In the lab, NaCl (Fm-3m) shows a cohesive energy of 640 kJ/mol (enthalpy of atomization) and a formation enthalpy of -411 kJ/mol (298 K, bomb calorimetry). When table salt (NaCl) (space group P63/mmc) is calculated with the RPA on formation and cohesion (on r²SCAN's orbitals), the cohesive energy by the RPA is 3.17 eV per atom and the formation energy by the RPA is -2.09 eV per atom. When Tc3Pd (space group P63/mmc) is calculated with the RPA on formation and cohesion (on r²SCAN's orbitals), the cohesive energy by the RPA is 6.22 eV per atom and the formation energy by the RPA is -0.125 eV per atom. When Na2Pb2Ge2O7 (space group P-3) is calculated with the RPA on formation and cohesion (on r²SCAN's orbitals), the cohesive energy by the RPA is 4.30 eV per atom and the formation energy by the RPA is -1.77 eV per atom. When L10 TiRh is calculated with the RPA on formation and cohesion (on r²SCAN's orbitals), the cohesive energy by the RPA is 5.86 eV per atom. When Ta2ReOs (space group Fm-3m) is calculated with the RPA on formation and cohesion (on r²SCAN's orbitals), the cohesive energy by the RPA is 8.54 eV per atom and the formation energy by the RPA is -0.366 eV per atom. When NaSbP2S6 (space group P21) is calculated with the RPA on formation and cohesion (on r²SCAN's orbitals), the cohesive energy by the RPA is 3.19 eV per atom and the formation energy by the RPA is -0.51 eV per atom. When Ti2AlN (space group P63/mmc) is calculated with the RPA on formation and cohesion (on r²SCAN's orbitals), the cohesive energy by the RPA is 5.47 eV per atom. When CaSb4Te7 (space group P-3m1) is calculated with the RPA on formation and cohesion (on r²SCAN's orbitals), the cohesive energy by the RPA is 2.71 eV per atom and the formation energy by the RPA is -0.37 eV per atom. We ran the RPA on formation and cohesion (on r²SCAN's orbitals) on TaNb2B6 (space group P6/mmm) and found that its cohesive energy by the RPA is 6.89 eV per atom and its formation energy by the RPA is -0.717 eV per atom. When beta-HfB2O5 is calculated with the RPA on formation and cohesion (on r²SCAN's orbitals), the cohesive energy by the RPA is 6.78 eV per atom and the formation energy by the RPA is -3.06 eV per atom. We ran the RPA on formation and cohesion (on r²SCAN's orbitals) on TaRu5Si4 (space group P4/mmm) and found that its cohesive energy by the RPA is 6.43 eV per atom and its formation energy by the RPA is -0.548 eV per atom. When FeCoB2 (space group Pmn21) is calculated with the RPA on formation and cohesion (on r²SCAN's orbitals), the cohesive energy by the RPA is 5.15 eV per atom.